DFT results

transition-state theory on RPBE//r2SCAN+rVV10 run on hydroxylated α-Al2O3(0001), with 15.3 bridging OH per nm², reaction O-H* + O-AlEt2* → (O)2AlEt* + C2H6 (later ligand exchange; following O-H* + AlEt3 → O-AlEt2* + C2H6; the grafted Al is bonded to one O and one OH of the surface), 1.37 nm² cell (remark: r2SCAN+rVV10 missed its lab check on barriers) finished: log10(k/s⁻¹) at 100 °C = 4.7, log10(k/s⁻¹) at 200 °C = 6.5, log10(k/s⁻¹) at 300 °C = 7.7, log10(k/s⁻¹) at 400 °C = 8.5
transition-state theory on r2SCAN+rVV10 run on Ir(111) at a terrace loading of 3.9 Br/nm², etch step *IrBr2 + *Br → IrBr3(g) (the Ir is an adatom, and takes Br from the terrace), 1.02 nm² cell (remark: not checked against measurements; a higher saddle may lie on the way; the products lie above the transition state; the saddle may be that of another motion) finished: log10(k/s⁻¹) for barrier crossing at 25 °C = 9.7, log10(k/s⁻¹) for barrier crossing at 250 °C = 10.8, log10(k/s⁻¹) for barrier crossing at 600 °C = 11.4
transition-state theory on HSE06-D3(BJ)//r2SCAN+rVV10 run on α-cristobalite SiO2(101) with 4.9 single silanols per nm², reaction O-HfCl3* + HCOOH → O-HfCl2(O2CH)* + HCl (co-reactant's ligand exchange; following O-H* + HfCl4 → O-HfCl3* + HCl; the grafted Hf is bonded to one O and one OH of the surface), 1.63 nm² cell (remark: r2SCAN+rVV10 missed its lab check on barriers; the products lie above the transition state; the saddle may be that of another motion) finished: lg(k/s⁻¹), adsorbed state → TS, at 400 °C = 7.0
transition-state theory on rev-vdW-DF2//r2SCAN+rVV10 run on otherwise bare GaN(10-10), reaction SiH3* + H* → SiH2* + H2(g) (elimination from an adsorbed fragment; the group's H leaves with the other site's H) at two bonded surface atoms (Ga-H and N-SiH3), 1.32 nm² cell (remark: not checked against measurements; the products lie above the transition state) finished: log10(k/s⁻¹) at 700 °C = 3.6, log10(k/s⁻¹) at 900 °C = 5.3, log10(k/s⁻¹) at 1100 °C = 6.6
transition-state theory on rev-vdW-DF2//r2SCAN+rVV10 run on otherwise bare Ge(001)-2×1 with one Sn atom paired with the first atom in its dimer, reaction H* + H* → H2(g) (recombinative desorption) at neighbouring atoms of two dimers in one row (Ge-H and Ge-H), 2.56 nm² cell (remark: r2SCAN+rVV10 missed its lab check on barriers) finished: log10(k/s⁻¹) at 300 °C = 2.7, log10(k/s⁻¹) at 400 °C = 4.3, log10(k/s⁻¹) at 500 °C = 5.4
transition-state theory on r2SCAN+rVV10 run on clean Si(001)-2x1, one Ge in the nearest non-bonded like site of the top layer, reaction SiH4(g) → SiH3* + H* (dissociative adsorption) at the two atoms of one dimer (bare Si and bare Si), 2.36 nm² cell (remark: this method missed its lab check on barriers) finished: lg(k/s⁻¹), adsorbed state → TS, at 800 °C = 11.0, lg(k/s⁻¹), adsorbed state → TS, at 1000 °C = 11.2
transition-state theory on rev-vdW-DF2//r2SCAN+rVV10 run on Ge(110) surface with its remaining dangling bonds terminated by H, reaction Sb(CH3)3(g) → Sb(CH3)2* + CH3* (dissociative adsorption) at two bonded surface atoms (bare Ge and bare Ge), 1.36 nm² cell (remark: r2SCAN+rVV10 missed its lab check on barriers; a higher saddle may lie on the way) finished: lg(k/s⁻¹), adsorbed state → TS, at 300 °C = 0.1, lg(k/s⁻¹), adsorbed state → TS, at 400 °C = 2.0, lg(k/s⁻¹), adsorbed state → TS, at 500 °C = 3.3
transition-state theory on r2SCAN+rVV10 run on (0001) face of β-Si3N4 bearing 6.0 NH2 and 6.0 NH per 100 Å², reaction N-H* + SiH2Cl2 → N-SiHCl2* + H2 (first ligand exchange), 1.50 nm² cell (remark: this method missed its lab check on barriers; other bonds change too) finished: log10(kf/s⁻¹) at 300 °C starting from the adsorbed pre-reaction complex = 2.5, log10(kf/s⁻¹) at 400 °C starting from the adsorbed pre-reaction complex = 3.9
transition-state theory on r2SCAN+rVV10 run on clean Si(001)-2×1, with one Sb atom in the nearest like top site that isn't bonded to the site, reaction SiH3CH3(g) → SiH2CH3* + H* (dissociative adsorption) at the two atoms of one dimer (bare Si and bare Si), 2.36 nm² cell (remark: this method missed its lab check on barriers) finished: lg(k/s⁻¹), adsorbed state → TS, at 800 °C = 10.7, lg(k/s⁻¹), adsorbed state → TS, at 1000 °C = 10.9
transition-state theory on HSE06-D3(BJ)//r2SCAN+rVV10 run on clean strained-Si (001) surface (2×1, −3.0% in-plane strain), reaction Sn (second layer) + Si (top layer) → Sn (top layer) + Si (second layer) (direct exchange between the top two layers; the two bonded atoms swap places directly, with no adatom or vacancy to help), 2.22 nm² cell (remark: not checked against measurements) finished: log10(k/s⁻¹) at 400 °C = 5.4, log10(k/s⁻¹) at 600 °C = 7.2, log10(k/s⁻¹) at 800 °C = 8.3, log10(k/s⁻¹) at 1000 °C = 9.1
transition-state theory on HSE06-D3(BJ)//r2SCAN+rVV10 run on OH- and H-passivated Si(100)-2×1 with one of each per dimer, lined up on opposite sides of the dimer row, reaction O-H* + InMe3 → O-InMe2* + CH4 (first ligand exchange), 1.18 nm² cell (remark: r2SCAN+rVV10 missed its lab check on barriers) finished: log10(kf/s⁻¹) at 300 °C starting from the adsorbed pre-reaction complex = 8.9, log10(kf/s⁻¹) at 400 °C starting from the adsorbed pre-reaction complex = 9.7
transition-state theory on ωB97M-V//r2SCAN+rVV10 run on otherwise clean GaN(10-10), with one Al atom in the nearest like top site that isn't bonded to the site, reaction CH3* + H* → CH4(g) (recombinative desorption) at two bonded surface atoms (Ga-CH3 and N-H), 1.32 nm² cell (remark: r2SCAN+rVV10 missed its lab check on barriers) finished: log10(k/s⁻¹) at 700 °C = 0.3, log10(k/s⁻¹) at 900 °C = 2.5, log10(k/s⁻¹) at 1100 °C = 4.1
transition-state theory on rev-vdW-DF2//r2SCAN+rVV10 run on unpassivated Rh(111) surface, reaction H2O → OH* + H* (dissociative adsorption), 0.99 nm² cell (remark: r2SCAN+rVV10 missed its lab check on barriers; its electronic state is in doubt; r2SCAN+rVV10's magnetism here may be an artefact) finished: lg(k/s⁻¹), adsorbed state → TS, at 300 °C = 6.0, lg(k/s⁻¹), adsorbed state → TS, at 400 °C = 6.9
transition-state theory on ωB97M-V//r2SCAN+rVV10 run on otherwise H-covered 4H-SiC(000-1) with bilayer steps, reaction Br* + H* → HBr(g) (recombinative desorption) at an atom of a step's edge and a top atom bonded to it (Si-Br and C-H), 2.62 nm² cell (remark: r2SCAN+rVV10 missed its lab check on barriers; the products lie above the transition state; the saddle may be that of another motion) finished: log10(k/s⁻¹) at 1100 °C = 1.7, log10(k/s⁻¹) at 1350 °C = 3.8, log10(k/s⁻¹) at 1600 °C = 5.3
transition-state theory on r2SCAN+rVV10 run on GaSb(110) clean surface, reaction Si (adatom) + Ga (top layer) → Si (top layer) + Ga (adatom) (an adatom's exchange into the top layer), 1.58 nm² cell (remark: not checked against measurements) finished: decadic logarithm of the kinetic constant in 1/s for an intermediate crossing the barrier at 400 °C = 6.0, decadic logarithm of the kinetic constant in 1/s for an intermediate crossing the barrier at 550 °C = 7.2, decadic logarithm of the kinetic constant in 1/s for an intermediate crossing the barrier at 700 °C = 8.1
transition-state theory on rev-vdW-DF2//r2SCAN+rVV10 run on clean InP(110), reaction PH2C(CH3)3(g) → PHC(CH3)3* + H* (dissociative adsorption; PHC(CH3)3 goes to the In atom and H to the P atom) at two bonded surface atoms (bare In and bare P), 1.47 nm² cell (remark: r2SCAN+rVV10 missed its lab check on barriers) finished: log10(kf/s⁻¹) at 400 °C starting from the adsorbed pre-reaction complex = 4.1, log10(kf/s⁻¹) at 550 °C starting from the adsorbed pre-reaction complex = 5.8, log10(kf/s⁻¹) at 700 °C starting from the adsorbed pre-reaction complex = 6.9